Computed values

According to PBEsol, tetragonal Ir3Si5 (P-4n2) has a net magnetic moment μ of 0.0 μB per atom.

According to r2SCAN, cubic RuGe (Pm-3m) has a net magnetic moment μ of 0.0 μB per atom.

According to r2SCAN, ReTeSe (F-43m) has a net magnetic moment μ of 0.0 μB per atom.

According to r2SCAN+rVV10, tetragonal Ba2InNbO6 (P4mm) has a net magnetic moment μ of 0.0 μB per atom.

According to r2SCAN, orthorhombic HfZrRuPtSb2 (Pmm2) has a net magnetic moment μ of 0.0 μB per atom.

At the r2SCAN level, orthorhombic Nb3W (Pmma) shows a net magnetic moment μ of 0.0 μB per atom.

At the r2SCAN level, rhombohedral NaGaAlSnAs3 (R3m) shows a net magnetic moment μ of 0.0 μB per atom.

At the r2SCAN level, rhombohedral NiIrO3 (R-3) shows a net magnetic moment μ of 0.2 μB per atom.